First-principles data

Compound	Space group	System	Functional	Remark	Result
triclinic RbBr4	P1	-	r2SCAN+rVV10	-	density 3.75 g/cm³; energy above competing phases 28 meV/atom; cohesive energy 2.17 eV/atom
rhombohedral Mn12Ge5(21-31)	R32	-	r2SCAN	-	surface energy 1.28 J/m²
Ra2CoNi4Ge4	C2/m	-	r2SCAN	the magnetic order is undecided	largest atomic moment 1.70 μB; magnetisation 0.09 T; size of the spin polarisation at Fermi level 7 %; lead of parallel spins over the best other order -3 meV per magnetic atom
tetragonal Sc2FeIr5B2	P4/mbm	-	r2SCAN+DMFT at 600 K with a fixed double counting, paramagnetic	-	paramagnet's gap by DMFT 0.0 eV; largest instantaneous local moment along one axis by DMFT 2.81 μB; paramagnet's largest lasting local moment along one axis by DMFT 2.60 μB
orthorhombic TiSnSb(011)	Fddd	-	r2SCAN	-	work function 4.29 eV
orthorhombic CaNbO3(111)	-	-	PBEsol	-	surface energy 1.44 J/m²
triclinic Bi2FeGaO6	P1	-	r2SCAN	-	energy of formation -1.57 eV per atom
tetragonal Th3Ni2B2C3(110)	I4/mmm	NSP calculation	r2SCAN	-	work function 3.00 eV